First-principles data

SrV2TeO8 in C2/m, No. 12 by r2SCAN (remark: has imaginary modes; without LO-TO splitting) => top zone-centre optical mode 966 cm^-1